First-principles data

compound  system  theory  S-H bond length (bond that breaks during the reaction) [Å]  S–H Mayer BO (bond cleaved in the reaction)  d(Rh–S) for the bond formed by the reaction [Å]  Mayer bond order for the rhodium–sulfur bond established in the course of the reaction  d(Rh–H) for the bond formed by the reaction [Å]  Mayer bond order for the rhodium–hydrogen bond established in the course of the reaction
the transition state of the gas-phase oxidative addition Rh(Me-amd)(CO) + H2S → RhH(Me-amd)(SH)(CO)  singlet path, step 2 of 2; Me-amd: N,N'-dimethylacetamidinate  ωB97X-D3(BJ)  1.75  0.40  2.32  0.76  1.57  0.65